Calculated properties

bare NiSi (010) substrate (Pnma axes, b < a, c), C atom (bonded to 3 H and Zn, and to Ni of the surface) of intact adsorbed ZnMe2, at a coverage of 0.89/nm² by r2SCAN+rVV10 (remark: the thin slab distorts; the surface is metastable, as it has a lower form; at best metastable, as a reacted form is lower) -> shortest C–H bond length 1.09 angstrom, length of the longest carbon–hydrogen bond 1.10 angstrom, bonded C–Zn distance 2.08 angstrom, C(adsorbate)-Ni(surface) bond distance 2.23 angstrom, vertical position with respect to the top non-H surface atom prior to adsorption 2.4 angstrom
Σ37 (743)[-111] symmetric tilt grain boundary in bcc W by DFT (PBEsol) (remark: the same calculation in r2SCAN missed its lab check; may depend on the cell's size) -> GBE (grain boundary energy) 1.944 J m⁻²
gas-phase dipolar dissociation e⁻ + RuF(CO)3 → RuF(CO)2⁻ + CO⁺ + e⁻ by CCSD(T)//ωB97X-D3(BJ) (remark: not checked against measurements) -> thermodynamic threshold (T = 0 K) 12.26 eV
amorphous SiO2 with 4.1 OH/nm², reaction O-H* + Si2Cl6 → O-SiCl3* + SiHCl3, 1.45 nm² supercell by rev-vdW-DF2//r2SCAN+rVV10 (remark: not checked against measurements; one patch of a glass that a learned potential made; the slab has a lower form) -> reaction energy from the separated reactants to the adsorbed products -1.81 eV, energy of the separated products relative to the separated reactants -1.25 eV, reaction energy from the separated reactants to the separated products, with the surface annealed -1.37 eV, E_des of the gaseous product 0.57 eV